First-principles data

Task: estimate the transition-state theory on r2SCAN+rVV10 (no better than guessing on published processes) result for the initial uptake of tricarbonyl(trimethylenemethane)ruthenium after the inhibitor butanal (100 Pa; a full layer wherever it stays) on bare Ru(0001) vs. a-TiO2 (4.1 OH/nm²) (precursor at 10 Pa) (remark: this method missed its lab check on sticking probabilities; first steps on ideal surfaces, not a film's selectivity; one patch of a glass that a learned potential made; this approach missed its lab check on selectivity; uptake on Ru(0001) may be too high; uptake on TiO2 is rough).
Answer: log10 of the relative uptake rate on Ru(0001) versus TiO2 at 150 °C -1.8 and log10 of the relative uptake rate on Ru(0001) versus TiO2 at 250 °C -1.4